At the DFT-r2SCAN level, RbCu(BF4)2 [R-3] shows a distance between the nearest boron and fluorine atoms of 1.40 Å, a distance between the nearest copper and fluorine atoms of 2.26 Å and a distance between the nearest rubidium and fluorine atoms of 2.92 Å.
At the DFT-r2SCAN level, Hf6NiGa2 [P-62m] shows a distance between the nearest hafnium and nickel atoms of 2.57 Å and a distance between the nearest hafnium and gallium atoms of 2.89 Å.
According to DFT-r2SCAN, Rb2Ba(CO3)2 [R-3m] has a distance between the nearest carbon and oxygen atoms of 1.29 Å, a distance between the nearest barium and oxygen atoms of 2.65 Å and a distance between the nearest rubidium and oxygen atoms of 3.00 Å.
According to DFT-r2SCAN, ordered CaSn₀.₅Ge₀.₅N₂ [Pmn2₁, orthorhombic] has a distance between the nearest germanium and nitrogen atoms of 1.85 Å, a distance between the nearest tin and nitrogen atoms of 2.02 Å and a distance between the nearest calcium and nitrogen atoms of 2.26 Å.
According to r2SCAN+rVV10, RaCeAs₂ (radium cerium arsenide) [R-3m, rhombohedral] has a distance between the nearest cerium and arsenic atoms of 2.96 Å and a distance between the nearest radium and arsenic atoms of 3.42 Å.
According to DFT-r2SCAN, Ca3Zn3Ga [C2/m] has a smallest zinc–zinc separation d_min of 2.54 Å, a distance between the nearest zinc and gallium atoms of 2.56 Å and a distance between the nearest calcium and zinc atoms of 3.07 Å.
According to r2SCAN+U, CsCoRu₂O₈ (cesium cobalt ruthenium oxide) [R-3, rhombohedral] has a distance between the nearest ruthenium and oxygen atoms of 1.73 Å, a distance between the nearest cobalt and oxygen atoms of 2.03 Å and a distance between the nearest cesium and oxygen atoms of 3.14 Å.
According to r2SCAN+U, Sc₂TiVO₆ (scandium titanium vanadium oxide) [R3, rhombohedral] has a distance between the nearest titanium and oxygen atoms of 1.92 Å, a distance between the nearest scandium and oxygen atoms of 2.03 Å and a distance between the nearest vanadium and oxygen atoms of 2.09 Å.
According to DFT-r2SCAN, FeCr₂SeS₃ [Imm2, orthorhombic] has a distance between the nearest iron and sulfur atoms of 2.29 Å, a distance between the nearest chromium and sulfur atoms of 2.41 Å and a distance between the nearest iron and selenium atoms of 2.41 Å.
At the DFT-r2SCAN level, the Tm-V-Sn compound TmV₆Sn₆ [P6/mmm, hexagonal] shows a smallest vanadium–vanadium separation d_min of 2.73 Å, a distance between the nearest vanadium and tin atoms of 2.78 Å and a distance between the nearest thulium and tin atoms of 3.02 Å.
At the DFT-r2SCAN level, Mg4PtSn3 [P4/mmm] shows a distance between the nearest magnesium and platinum atoms of 2.74 Å and a distance between the nearest magnesium and tin atoms of 3.16 Å.
At the r2SCAN+rVV10 level, Bi2CuUS6 [R3] shows a distance between the nearest copper and sulfur atoms of 2.23 Å, a distance between the nearest uranium and sulfur atoms of 2.60 Å and a distance between the nearest bismuth and sulfur atoms of 2.74 Å.
At the DFT-r2SCAN level, Ca₂Ni₃GaSi₄ (calcium nickel gallium silicide) [P-4m2, tetragonal] shows a distance between the nearest nickel and silicon atoms of 2.30 Å, a distance between the nearest gallium and silicon atoms of 2.45 Å and a distance between the nearest calcium and silicon atoms of 3.01 Å.
At the DFT-r2SCAN level, YNiP (yttrium nickel phosphide) [P6₃/mmc, hexagonal] shows a distance between the nearest nickel and phosphorus atoms of 2.23 Å and a distance between the nearest yttrium and nickel atoms of 2.96 Å.
At the DFT-r2SCAN level, CuPtPSe2 [Cmc21] shows a distance between the nearest phosphorus and selenium atoms of 2.31 Å, a distance between the nearest copper and selenium atoms of 2.34 Å and a distance between the nearest platinum and phosphorus atoms of 2.40 Å.
According to DFT-r2SCAN, the Sc-Ga-Al compound Sc₃Ga₄Al₂ [C2/m, monoclinic] has a distance between the nearest gallium and aluminum atoms of 2.50 Å and a distance between the nearest scandium and gallium atoms of 2.87 Å.
At the DFT-r2SCAN level, NiAuZn [P21/m] shows a distance between the nearest nickel and zinc atoms of 2.48 Å and a distance between the nearest nickel and gold atoms of 2.64 Å.
According to DFT-r2SCAN, Li₄CdGe₂S₇ [Cc, monoclinic] has a distance between the nearest germanium and sulfur atoms of 2.17 Å, a distance between the nearest lithium and sulfur atoms of 2.39 Å and a distance between the nearest cadmium and sulfur atoms of 2.54 Å.
According to DFT-r2SCAN, the Sr-Mg-Au-Ga compound SrMgAu₂Ga [I-4m2, tetragonal] has a distance between the nearest gold and gallium atoms of 2.68 Å, a distance between the nearest magnesium and gold atoms of 2.68 Å and a distance between the nearest strontium and gold atoms of 3.37 Å.
According to r2SCAN+rVV10, C₁₈H₁₄N₄OS [P2₁, monoclinic] has a distance between the nearest carbon and hydrogen atoms of 1.08 Å, a distance between the nearest carbon and oxygen atoms of 1.22 Å, a distance between the nearest carbon and nitrogen atoms of 1.29 Å, a smallest carbon–carbon separation d_min of 1.38 Å, a smallest nitrogen–nitrogen separation d_min of 1.39 Å and a distance between the nearest carbon and sulfur atoms of 1.66 Å.
According to DFT-r2SCAN, the Mn-Sn compound MnSn₄ [I4/mmm, tetragonal] has a distance between the nearest manganese and tin atoms of 2.82 Å.
According to DFT-r2SCAN, Sr₂Ni₃AuSb₄ (strontium nickel gold antimonide) [P-4m2, tetragonal] has a distance between the nearest nickel and antimony atoms of 2.53 Å, a distance between the nearest gold and antimony atoms of 2.72 Å and a distance between the nearest strontium and antimony atoms of 3.41 Å.
According to DFT-r2SCAN, TaFe5 [Cmmm] has a smallest iron–iron separation d_min of 2.43 Å and a distance between the nearest tantalum and iron atoms of 2.53 Å.
According to DFT-r2SCAN, the Sc-Mg-Ni compound Sc₄MgNi [F-43m, cubic] has a distance between the nearest scandium and nickel atoms of 2.61 Å, a smallest magnesium–magnesium separation d_min of 2.93 Å and a distance between the nearest scandium and magnesium atoms of 3.05 Å.
At the DFT-r2SCAN level, CsAgH2 [I-42d] shows a distance between the nearest silver and hydrogen atoms of 1.86 Å and a distance between the nearest cesium and hydrogen atoms of 3.45 Å.
At the DFT-r2SCAN level, Ni2VSn [C2/m] shows a distance between the nearest nickel and tin atoms of 2.59 Å and a distance between the nearest nickel and vanadium atoms of 2.60 Å.
According to DFT-r2SCAN, the Ti-Nb-Ga compound Ti₂NbGa₄ [I4/mmm, tetragonal] has a smallest gallium–gallium separation d_min of 2.52 Å, a distance between the nearest titanium and gallium atoms of 2.68 Å and a distance between the nearest niobium and gallium atoms of 2.75 Å.
According to DFT-r2SCAN, the La-Rh-Zn compound La₆Rh₃Zn [P2₁/m, monoclinic] has a distance between the nearest lanthanum and rhodium atoms of 2.80 Å and a distance between the nearest lanthanum and zinc atoms of 3.20 Å.
According to r2SCAN+rVV10, K₅InBr₆ (potassium indium bromide) [C2/m, monoclinic] has a distance between the nearest potassium and bromine atoms of 3.25 Å and a distance between the nearest indium and bromine atoms of 3.29 Å.
At the r2SCAN+rVV10 level, PbSF [Cmce, orthorhombic] shows a smallest sulfur–sulfur separation d_min of 2.08 Å and a distance between the nearest lead and fluorine atoms of 2.52 Å.
According to r2SCAN+rVV10, the Sr-Pd-Bi compound SrPd₃Bi₃ [P6₃/m, hexagonal] has a distance between the nearest palladium and bismuth atoms of 2.74 Å and a distance between the nearest strontium and palladium atoms of 3.24 Å.
At the DFT-r2SCAN level, Pd₅GeSi [P4/mmm, tetragonal] shows a distance between the nearest palladium and silicon atoms of 2.43 Å and a distance between the nearest palladium and germanium atoms of 2.77 Å.